- P vacancy near the interface of coherently strained In0.5Ga0.5P on GaAs(001), 6.3 Å into the In0.5Ga0.5P from interface 1, at a site bonded to 2 Ga + 2 In, Fermi level at the VBM of GaAs, against black P: r2SCAN (remark: one site in one model; includes a wider rearrangement of the stack; not checked against measurements) formation energy (charge -3) 5.58 eV
- the reaction CH3N* → CH3* + N* on Al/Cu-terminated θ-CuAl2(101): harmonic transition-state theory on RPBE//rev-vdW-DF2 (remark: the surface itself rearranges; a lower minimum than the products' lies just after the saddle) log10 of the backward rate constant in s⁻¹ (300 °C, per site at unit coverages) -8.1
- Ir in place of one Pd atom 3.9 Å below the Pd(100) surface: r2SCAN+rVV10 on rescaled rev-vdW-DF2 geometries (remark: the same calculation in rev-vdW-DF2 missed its lab check on pure metals) substitution energy (Ir taken from solid Ir, Pd returned to solid Pd) 0.35 eV
- isolated W_ad on Au(111) (biaxial tension, ε = 3%): r2SCAN+rVV10 (remark: this method missed its lab check on metal adatoms; the adatom is metastable, as it's lower once it enters or rearranges the surface) adsorption energy from the free atom (negative if bound) -3.523 eV
- Ag-segregated Mo(110)/wz-AlN(000-1) coincidence interface, N-terminated, Γ = 1/0.84 atoms/nm², 6:5 interface supercell, twisted by 19.5°, AlN lattice strained 1.4% and -0.6%: r2SCAN (remark: this method missed its lab check; an idealized interface, with no sites tried inside the AlN; includes a transfer of charge that parted faces wouldn't have) Rice-Wang change in the work of separation per solute atom (negative if embrittling) (solute on the AlN fracture surface) -0.77 eV, change in the work of separation per area (solute on the AlN fracture surface) -0.15 J/m²
- the reaction SiH3N(CH3)2* → SiH2N(CH3)2* + H* on Si-terminated C54-TiSi2(111) precovered with 8.8 Si per nm², 1.36 nm² cell: r2SCAN+rVV10//rev-vdW-DF2 (remark: the same calculation in rev-vdW-DF2 missed its lab check on clean surfaces' barriers; it binds differently on the clean surface) energy of the transition state less that on the clean surface, both relative to the gas 0.81 eV
- non-crystalline In–Ga–Zn oxide with [In]:[Ga]:[Zn] = 10:1:1, Ga atom (neighbours O at 1.85, 1.85, 2.03 and 2.12 Å; H at 1.66 Å; nearest metal In at 3.04 Å; 1.66 Å from the defect) at an O vacancy holding two H (charge +2; as one H on metal and a hydroxyl; the missing O was bonded to 3 In and 1 Ga; nearest metals Ga at 1.8 Å, In at 2.2 Å, In at 2.5 Å, In at 2.8 Å and In at 3.6 Å): r2SCAN ΔSCF (remark: not checked against measurements; a learned potential made the glass; includes a lasting rearrangement of the glass; without the cell's charged background, about 0.2 eV higher per unit of positive charge) core-level Ga 2p binding-energy shift (relative to its element's mean in the defect-free film) 0.10 eV
- bixbyite In2O3, substitutional aluminum impurity at the indium site, charge 0, S6 symmetry, atom: the defect's Al, with 6 O as neighbours: r2SCAN on-site force constant (stiffest axis, with all other atoms held) 13.6 eV/Å², on-site force constant (middle axis, with all other atoms held) 13.3 eV/Å², on-site force constant (softest axis, with all other atoms held) 10.2 eV/Å²
- clean (100) surface of germanium with p(2×2) ordering of buckled dimers, surface Ge atom (bonded to 3 Ge, and to Ti of the adsorbate; 0.4 Å below the adsorbate-free surface's top heavy atom) beside intact adsorbed TiCl4, at a coverage of 0.78/nm²: r2SCAN ΔSCF on r2SCAN+rVV10 geometries (remark: its lab check passed, but had no case like this; a 3p hole stands in for the 3d one) core-level Ge 3d5/2 binding energy (from the vacuum level of the adsorbate-free surface, calibrated to one measured line) 33.56 eV, core-level Ge 3d5/2 binding-energy shift (relative to the substrate's own line) -0.24 eV, initial-state part of the Ge 3d5/2 shift (relative to the substrate's own line) -0.21 eV, final-state (screening) part of the Ge 3d5/2 shift (relative to the substrate's own line) -0.03 eV
- adsorbate-free Al(111) surface, ordered monolayer of the amine C4H11N (R-NH2 → RNH2*, R = butyl), 4.15 molecules per square nanometre, with 2 in the computational cell: rev-vdW-DF2 (remark: this kind of calculation missed its lab check) monolayer thickness (from the uncoated surface's top atom to the molecules', not counting H) 7.2 Å
- hydroxylated (101) face of α-cristobalite SiO2 with 4.9 OH nm⁻² present as single silanols, band of the Si-O stretch of OH bonded to Si (2 modes per cell) at the reacting site before the step O-Ru(C5H5)* + H2O → O-Ru(OH)* + CpH (earlier: RuCp2 binds at O-H and loses Cp as CpH), slab model with a cell area of 1.6 nm²: r2SCAN+rVV10 (remark: such values missed their lab check in r2SCAN+rVV10) harmonic wavenumber of the band's lowest mode 910 cm-1, harmonic wavenumber of the band's highest mode 928 cm-1
- a-In-Ga-O (cation ratio In:Ga = 1:5), O atom (of a hydroxyl; neighbours Ga at 2.02 Å (which has 5 O), In at 2.11 Å (5 O); H at 0.979 Å; 0.98 Å from the defect) at interstitial H (charge -1; as a hydroxyl; nearest metals Ga at 2.4 Å, Ga at 2.5 Å, In at 2.6 Å, Ga at 3.0 Å and Ga at 3.1 Å): r2SCAN (remark: not checked against measurements; a learned potential made the glass; metals trap two of the electrons, and in HSE06 such forms are almost never as stable as charge +1; without the cell's charged background, about 0.2 eV higher per unit of positive charge; with the core hole its sign may differ) initial-state O 1s binding-energy shift (relative to its element's mean in the defect-free film) 0.10 eV, initial-state O 1s binding-energy shift (relative to the same atom without the defect) -0.15 eV
- AlAs in F-43m, S_As at the Al core of the 90° Shockley partial dislocation, Burgers vector 1/6⟨112⟩, line along ⟨110⟩, glide plane (111), core structure: glide set, with the double-period reconstruction, one defect per 16.1 Å of line: r2SCAN (remark: this method missed its lab check in Si; includes the potential of a charged line, which depends on the cell) binding energy to the dislocation (positive if they attract, Fermi level 0.78 eV above the valence band) 0.68 eV, binding energy to the dislocation (positive if they attract, Fermi level 1.29 eV above the valence band) 0.68 eV
- near-interface Ga_Al in an a-Al2O3/a-InGa3Zn2O8 stack, 5.1 Å deep in the a-Al2O3 layer measured from interface 1, bonded to 6 O: r2SCAN (remark: one site in one model; one charge is only metastable; the glass itself may hold the carrier; the same calculation in HSE06 missed its lab check) transition level above valence band of amorphous InGa3Zn2O8 (+1/0) 0.23 eV
- Ti2AlN in P6_3/mmc, bound O–vacancy pair, with the vacancy on the N site,, O at a site neighboring 6 Ti: r2SCAN (remark: not checked against measurements) binding energy of interstitial O to the vacancy (positive if they attract, without zero-point energy) 2.46 eV, binding energy of interstitial O to the vacancy (positive if they attract, with zero-point energy) 2.46 eV
- β-Ga2O3 in C2/m, Be on Ga's site next to Zr on Ga's site, charge +1, spin 1/2, on the Ga site with 4 O at a mean 1.84 Å and the Ga site with 6 O at a mean 2.00 Å, about C1 symmetry: r2SCAN on HSE06 geometries net spin on all the Be atoms -0.01 electrons, net spin on all the Ga atoms -0.02 electrons, net spin on all the O atoms 1.03 electrons, net spin on all the Zr atoms 0.00 electrons
- monoclinic ZrO2 in P21/c, Cl on O's site next to Sc on Zr's site, charge 0, on the O site with 3 Zr at 2.05 to 2.16 Å, atom: Cl with 1 Sc at 2.39 Å, 4 Zr at 2.43 to 3.30 Å and 8 O at 2.67 to 3.00 Å, part of the defect: r2SCAN Bader charge of Cl (ground state) -0.69 e
- Si2H6 adsorbed on bare GaN(10-10), coverage 1.01 per nm², reacted: split into Si2H4 (on N) and 2 × H (on Ga), 2 Si-H bonds opened: r2SCAN+rVV10 (remark: not checked against measurements; other products may be lower) reactive adsorption energy from the gas (negative if exothermic) -4.46 eV
- reaction MoO2Cl2* + Si* → MoO2Cl* + SiCl* on Si-terminated Mo3Si(110) precovered with 11.8 O per nm², periodic surface cell of 1.35 square nanometres: r2SCAN+rVV10//rev-vdW-DF2 (remark: the same calculation in rev-vdW-DF2 missed its lab check on clean surfaces' barriers; the surface itself rearranges; the layer rearranges into a higher form than its reference, and a lower one may exist; an adsorbed state may be short-lived; the layer has a lower arrangement that the search missed; the barrier may be too high, as the path starts above the reactants' lowest state) reverse activation barrier from the separately adsorbed products 5.33 eV
- gas-phase Al(N(CH3)2)3 + O -> Al(CH3NCH2)(N(CH3)2)2 + OH: PBE0-D3(BJ)//ωB97X-D3(BJ) (remark: the same calculation in ωB97M-V missed its lab check on activation energies; the saddle lies below the separated products) activation enthalpy at 298 K (from separated reactants, triplet path) -202.3 kJ/mol
- bare rutile TiO2(110), ordered monolayer of the amine C6H7N (R-NH2 → RNH2*, R = phenyl), 3.49 molecules per nm², 2 per cell: rev-vdW-DF2 (remark: this kind of calculation missed its lab check; sensitive to the slab's thickness; such changes were mostly too negative) change in work function on coating (the step in the vacuum level, with no band bending) -1.84 eV
- non-crystalline In–Ga–Zn oxide with [In]:[Ga]:[Zn] = 1:2:1, Ga atom (bonded to 4 O; 3.04 Å from the defect) at an O vacancy (charge +2; the missing O was bonded to 2 Ga and 1 Zn; nearest metals Zn at 2.1 Å, Ga at 2.3 Å, Ga at 2.9 Å, Ga at 3.0 Å and Zn at 3.7 Å): r2SCAN (remark: such values missed their lab check; a learned potential made the glass) quadrupole coupling C_Q of ⁷¹Ga 31.9 MHz, field-gradient asymmetry η 0.24
- HfO2 in the tetragonal P42/nmc phase with 3.12% scandium and 3.12% phosphorus substitution on the cation sublattice, zero pressure, one Hf30ScPO64 SQS: PBEsol (remark: not checked against measurements) shortest edge of the pseudocubic cell 5.046 Å, middle edge of the pseudocubic cell 5.049 Å, longest edge of the pseudocubic cell 5.164 Å
- interstitial H atom close to the interface of HfO2/SiO2 with Si0.5Ge0.5(001) pseudomorphically strained to Si, 0.6 Å into the amorphous SiO2 from interface 1, the upper (001) face of Si0.5Ge0.5 against SiO2, bonded to 1 Ge + 1 Si at charge +1, bonded to 1 Si at charge -1: HSE06 (remark: one site in one model; its rebonding leaves an atom further out short of a bond; this method missed its lab check) isotropic Ge-73 hyperfine coupling of the atom with the most spin (charge state 0) -142.1 MHz
- the reaction CH3N(C)CH2CH(CH3)O* + O* → CH3N(C)CH2C(CH3)O* + OH* on Ni(111): harmonic transition-state theory on r2SCAN+rVV10//rev-vdW-DF2 (remark: the same calculation in rev-vdW-DF2 missed its lab check on barriers) log10 of the forward rate constant in s⁻¹ (200 °C, per site at unit coverages) -2.1, log10 of the forward rate constant in s⁻¹ (300 °C, per site at unit coverages) 0.6, log10 of the forward rate constant in s⁻¹ (400 °C, per site at unit coverages) 2.5, log10 of the backward rate constant in s⁻¹ (300 °C, per site at unit coverages) 3.8
- adsorbate-free Rh(111) surface, ordered monolayer of the phosphonic acid C8H19O3P (R-PO(OH)2 → RPO3* + H2, R = octyl), 4.6 molecules per square nanometre, with 2 in the computational cell: rev-vdW-DF2 (remark: this kind of calculation missed its lab check; such tilts were far too large) mean tilt of the tails from the surface normal 36 degrees
- InAlP2 in P-4m2, C on Al's site: r2SCAN distance from the C atom to its nearest neighbour, P (charge +1) 1.98 Å, displacement of the C atom from the lattice site (charge +1) 0.01 Å, distance from the C atom to its nearest neighbour, P (charge 0) 1.86 Å, displacement of the C atom from the lattice site (charge 0) 0.60 Å, distance from the C atom to its nearest neighbour, P (charge -1) 1.81 Å, displacement of the C atom from the lattice site (charge -1) 0.83 Å
- amorphous solid Ru35Mo65, from a melt-quench simulation: r2SCAN on PBEsol geometries (remark: not fully relaxed; a learned potential made the glass) rough share of the projected density of states at the Fermi level (on Ru) 37 %, rough share of the projected density of states at the Fermi level (on Mo) 63 %
- Ge(GeH3)3-H + H2O2 + HCl in water, oxidation at the Ge-H bond (cluster model of germanium), +3 explicit H2O, [preassociated etchant] = 1 M, one-step oxidation: PBE0-D3(BJ)/SMD//B3LYP-D4 (remark: this method missed its lab check; the change with temperature is unreliable; ωB97M-V's barriers for Ge and SiGe are far above those from measured etch rates) log10 of the Eyring rate per bond in s⁻¹ (80 °C, 1 mol/L of preassociated etchant) -3.7
- solute B atom at the [001] symmetric tilt CSL boundary Σ17(410) in fcc Cu, Cu-site substitution at the site of greatest compression, GB area per solute 0.79 nm²: r2SCAN (remark: this method missed its lab check) segregation energy from an interstitial site in bulk Cu (negative if bound) -1.20 eV
- a-In-Ga-O (cation ratio In:Ga = 3:1), In atom (with a share of the trapped electrons; neighbours O at 2.13, 2.18, 2.21 and 2.23 Å; nearest metal In at 2.81 Å; 3.61 Å from the defect) at an O vacancy holding one H (charge -1; as H on metal; the missing O was bonded to 4 In; nearest metals In at 2.0 Å, In at 2.3 Å, In at 2.3 Å, In at 2.3 Å and In at 3.6 Å): r2SCAN (remark: such values missed their lab check, which had only other elements; a learned potential made the glass; it may ionize in a larger cell; metals trap two of the electrons, and in HSE06 such forms are almost never as stable as charge +1; the sign means little, as η is near 1) quadrupole coupling C_Q of ¹¹⁵In 105 MHz, field-gradient asymmetry η 0.91
- tetragonal SrTiO3 in I4/mcm, Tc on Ti's site, charge -1, spin 1, about C2h symmetry, nucleus: Ti with 6 O at 1.87 to 2.00 Å, 3.88 Å from the atom with the most spin, mean of 2 alike: DD-PBE0 on HSE06 geometries (remark: some of the distortion may be the host's own) net spin on the atom (in its Voronoi cell) -0.039 electrons